Computed values

MnCr2SnO6 (R3) | hybrid DFT (HSE06) | size of the largest magnetic moment inside any manganese atomic sphere: 4.16 Bohr magnetons | size of the largest magnetic moment inside any chromium atomic sphere: 2.49 Bohr magnetons
Au5Zn2Ga2 (C2/m) | DFT (r2SCAN) | modulus of rigidity: 16.2 GPa | Young's modulus (Y): 45.9 GPa | negative ratio of transverse to axial strain: 0.42 | ρ_calc: 12.8 g/cc | bulk modulus (K): 81.2 GPa | universal anisotropy factor AU: 7.7
CsGa(SeO3)2 (C2/m) | DFT (r2SCAN) | nearest-neighbour Se–O distance: 1.70 Å | nearest-neighbour Ga–O distance: 1.95 Å | nearest-neighbour Cs–O distance: 3.06 Å
Pr3Si6N11 (P4bm) | r2SCAN shifted to the HSE06 gap (remark: 4f levels left out) | photon energy at which the direct absorption coefficient reaches 1 μm⁻¹: 4.40 eV | calculated absorption onset energy minus bandgap: 0.33 eV | photon energy at which the direct absorption coefficient reaches 10 μm⁻¹: 4.69 eV | direct contribution to the absorption coefficient at 589 nm: 0.00 per μm | photovoltaic efficiency limit of a 0.5 μm film from direct optical transitions: 0.0 %